First-principles data

## TiSnTe4 (space group P3m1)
PET-OMAD-S (machine-learned potential) results
remark: doubtful: it includes the strain energy of another functional's geometry
formation energy: -0.36 eV per atom